{"formula": "yttrium scandium nitride YScN2", "sg": "P4/mmm", "case": "(110) face, 11.7 Å film", "xc": "PW91", "remark": "doubtful: the gap is so narrow that the bands may be crossed or inverted", "calculated smallest valence-to-conduction band gap at the same k-point [eV]": 0.033}
{"formula": "indium antimonide InSb", "sg": "I-4m2", "case": "under +1% of biaxial strain in the (001) plane", "xc": "GGA-PBEsol", "unit cell dimension a [Å]": 4.658}
{"formula": "cesium silver selenide CsAg4Se3", "sg": "P4/mmm", "case": "N_Se (4-fold site), 1 in 12", "xc": "LDA", "unit cell dimension a [Å]": 4.258, "unit-cell parameter c [Å]": 10.11, "mean dopant-site bond length (CN = 4) [Å]": 2.112, "change in average atomic volume [%]": -1.288}
{"formula": "copper gallium telluride CuGaTe2", "sg": "R-3m", "case": "(11-20) face, 8.1 Å film", "xc": "GGA-PBEsol", "electron work function [eV]": 4.7}